First-principles data

* In8Sr (space group #139), neutral Sr interstitial, 27 atoms per supercell: HSE06 (remark: doubtful: the cells may differ in a second way, such as a distortion that only some of them made, so their differences needn't come from the stated change) density of states within about 0.4 eV of the Fermi energy 0.379 states/eV per atom
* In3AuCo2Ni4 (space group #6): PBEsol density of states within about 0.4 eV of the Fermi energy 1.062 states/eV per atom, near-EF spin polarization -50.17 %, largest atomic spin magnetic moment 1.849 μB, energy relative to the composition-weighted average of Ni4Au3In3 and Ni4Co3In3 in their P2/m forms -6.722 meV/atom
* La2Pd6Zn (space group P-3m1), neutral Pd vacancy, 27-atom cell: HSE06 density of states within about 0.4 eV of the Fermi energy 0.211 states/eV per atom
* AlCu5P (space group #123), neutral Cu monovacancy (12-fold site), 28 atoms per supercell: PBEsol density of states within about 0.4 eV of the Fermi energy 0.326 states/eV per atom
* Cu3CoTi4 (space group #99), Ti-site Mg (site 1 of 3), on 1 of 16 sublattice sites: BEEF-vdW density of states within about 0.4 eV of the Fermi energy 0.930 states/eV per atom, near-EF spin polarization -13.72 %, total magnetic moment per cell 2.017 μB, largest atomic spin magnetic moment 0.746 μB
* SnZn6Ag6 (space group #12), Ag-site Cu (site 3 of 3), on 1 of 12 sublattice sites: r2SCAN (remark: doubtful: the cells may differ in a second way, such as a distortion that only some of them made, so their differences needn't come from the stated change) density of states within about 0.4 eV of the Fermi energy 0.255 states/eV per atom
* ZrNbCAs (space group P-3m1), neutral As-on-C antisite (next to 6 Zr), 32-atom cell: MS0 density of states within about 0.4 eV of the Fermi energy 0.247 states/eV per atom
* L12 Co3V, vanadium-site Hf, Hf doping level: 25%: optB86b-vdW density of states within about 0.4 eV of the Fermi energy 1.133 states/eV per atom